First-principles data

According to B3LYP-D4/C-PCM, the intermediate in the aqueous cleavage of the Y-O bond of Y(OH)2(H2O)-OSi(OH)3 (a cluster model of a silicate of Y) by HF with H3O⁺ (3 further explicit waters, etchant at 1 mol/L, its parts already together, a path on which the metal first binds the new group; at this point: with the bond whole and a new group other than water on the metal) has a Y-O distance (bond to the leaving group) of 2.169 Å, a Y-F distance (new bond) of 2.162 Å and an angle between the new bond and the bond to the leaving group of 98 degrees.